When Ba2SrCa3Te6 (space group C2/m, No. 12) is calculated with HSE06 with spin–orbit coupling, the undoped Seebeck coefficient (900 K) is -280 μV/K.

We ran DFT-r2SCAN on Gd4Si3S12 (space group R3c, No. 161) (remark: without LO-TO splitting) and found that its highest zone-center phonon frequency is 565 cm-1.